Crystal; Symmetry; System; Functional; Remark; Surface energy γ [J/m²]
monoclinic As2Te3; -; (201) face; r2SCAN+rVV10; -; 0.22
TaIr4Sn; I4/mmm; (001) face; r²SCAN; -; 0.19
Sr4Ru7P8; P4_2/mmc; (001) face; r²SCAN; -; 0.84
LiAlC; Pnma; (011) face; r²SCAN; -; 1.09
LiGdHg10Se4S8; P1; (010) face; r2SCAN+rVV10; -; 0.33
ZnAlTaO5; Cc; (11-2) face; r²SCAN; -; 1.23
Hf9Ta7N24; C2; (11-1) face; r²SCAN; -; 1.39
Au3TaTe4; P-43m; (111) surface; r2SCAN+rVV10; -; 0.52
ScTi6Ru7; R-3; (10-11) face; r²SCAN; -; 2.89
Sc2Zr5O13; R3; (02-21) face; r²SCAN; -; 1.38
Mn2GeO4; Imma; (001) face; r2SCAN+U; -; 0.99
NaCuO2; C2/m; (100) face; r2SCAN+U+rVV10; -; 0.34
MnFe2Sn3; Cmmm; (001) face; r²SCAN; -; 1.01
Tb5Ag2Sb; Fmmm; (110) face; r2SCAN+rVV10; -; 1.21
PtGaSi; P4/nmm; (102) face; r²SCAN; -; 1.23
Bi2GeO5; Cmc21; (401) surface; r²SCAN; may be polar; 0.89
AlSb; F-43m; (331) surface; r2SCAN+rVV10; may be polar; 0.98
LaCo2Al3; P6/mmm; (11-21) face; r²SCAN; -; 1.39
B-Ta2O5; C2/c; (010) face; r²SCAN; -; 1.17
Ni3Al2Si3; R3m; (10-14) face, without spin polarization; r²SCAN; -; 1.49
wurtzite BeTe; -; (21-30) face; r²SCAN; -; 0.41
C12As4N12BrF31; P1; (010) face; r2SCAN+rVV10; -; 0.10
Cr2VBO6; P2_1/c; (210) face; r²SCAN; -; 1.78
Lu2InSi2; P4/mbm; (221) face; r²SCAN; -; 1.10
CaCuGe3; Pm-3n; (110) face, same facet, different termination; r²SCAN; perhaps lowered by a distortion; 0.48
Ca2CO4; Pnma; (011) face; r²SCAN; -; 0.83
Hf3Zr3O10Se2; Pc; (010) face; r2SCAN+rVV10; -; 1.60
Ca3Nb4O12F2; C2/c; (711) face; r²SCAN; -; 0.90
CaPdO2; P4/mmm; (102) surface; r2SCAN+rVV10; perhaps lowered by a distortion; 1.24
Ag8CuMg15Ga7SnS32; P1; (10-1) face; r²SCAN; -; 0.58
MgBeSe2; I-42d; (103) face; r2SCAN+rVV10; -; 0.78
BaCaNI; R3m; (11-20) surface; r²SCAN; -; 0.28